Compound & Space group & Case & Method & Remark & Conduction band minimum below the vacuum level [eV] & lab value \\
\hline
ScSbSTe2 & R3m, no. 160 & nanosheet, 1-layer & optB88-vdW & doubtful & 3.45 & - \\
gallium monosulfide & P6_3mc, no. 186 & nanosheet, 2 ML & r2SCAN+D3(BJ) & - & 3.83 & - \\
BeZnSe2(110) & I-42d, no. 122 & 3.9 Å thick film & PBEsol+D3(BJ) & - & 2.83 & - \\
fluorite cadmium(II) fluoride(111) & - & 12.7 Å thick film & PBEsol+D3(BJ) & - & 5.43 & CdF2 (fluorite, Fm-3m): electron affinity = 4 eV (single crystal, photoemission yield) \\
KCaCO3F(11-20) & P-6m2, no. 187 & 12.7 Å thick film & HSE & - & 1.46 & - \\
AlInTeSe & - & nanosheet & HSE & doubtful & 3.61 & - \\
CsGaS2-mC16(001) & C2/c, no. 15 & 11.0 Å thick film & GGA-PBE & - & 2.59 & - \\
tantalum(V) oxide(010) & Cmmm, no. 65 & 13.0 Å thick film & GGA-PBEsol & - & 4.75 & Ta2O5 (phase not stated): electron affinity = 3.3 eV \\